According to r²SCAN on r²SCAN+rVV10 geometries, a surface Zr atom (bonded to 6 O, and to F of the adsorbate; 0.9 Å below the adsorbate-free surface's top heavy atom; one of 2 alike) beside intact adsorbed octafluorocyclobutane on clean m-ZrO<sub>2</sub>(-111) (adsorbed at a surface density of 0.75 × 10¹⁴ per cm²) has a net Bader charge of the zirconium atom in the ground state of 2.63 e, a Bader charge on Zr in the core-hole state, including the charge of the hole of 2.69 e and a difference between the highest and lowest initial-state Zr 3d5/2 shifts of like atoms of 0.18 eV.